Calculated properties

Compound, Case, Method, Remark, Result
CH₃CHCHC(ads) → CH₂CHCHC(ads) + H(ads) on the Mo(110) surface, -, harmonic transition-state theory on r²SCAN+rVV10//rev-vdW-DF2, the same calculation in rev-vdW-DF2 missed its lab check on barriers, "log10 of the forward rate constant in s⁻¹ at 200 °C 8.5; log10 of the forward rate constant in s⁻¹ at 300 °C 9.2; log10 of the forward rate constant in s⁻¹ at 400 °C 9.8; log10 of the site-normalized backward rate constant in s⁻¹ at unit coverages, 300 °C 2.2"
the reaction AlF3* → AlF2* + F* on Ru(0001), -, harmonic transition-state theory on optB88-vdW//rev-vdW-DF2, the same calculation in rev-vdW-DF2 missed its lab check on barriers, "log10 of the forward rate constant in s⁻¹ at 200 °C 2.6; log10 of the forward rate constant in s⁻¹ at 300 °C 4.5; log10 of the forward rate constant in s⁻¹ at 400 °C 5.8; log10 of the site-normalized backward rate constant in s⁻¹ at unit coverages, 300 °C 11.7; base-10 logarithm of the reactive sticking coefficient at 300 °C 0.0"
CCHCHCHCHC(ads) → CCHCHCHCC(ads) + H(ads) on the Ir(111) surface, -, harmonic transition-state theory on RPBE//rev-vdW-DF2, -, "log10 of the forward rate constant in s⁻¹ at 200 °C 1.8; log10 of the forward rate constant in s⁻¹ at 300 °C 4.0; log10 of the forward rate constant in s⁻¹ at 400 °C 5.5; log10 of the site-normalized backward rate constant in s⁻¹ at unit coverages, 300 °C 3.0"
SiH₄* → SiH₃* + H* on Rh(111) precovered with 7.0 Cl/nm², slab area 1.01 × 10⁻¹⁴ cm² per cell, harmonic transition-state theory on RPBE//rev-vdW-DF2, an adsorbed state may be short-lived; it may split as it lands, log10 of the forward rate constant in s⁻¹ at 200 °C 12.4; log10 of the forward rate constant in s⁻¹ at 300 °C 12.5; log10 of the forward rate constant in s⁻¹ at 400 °C 12.5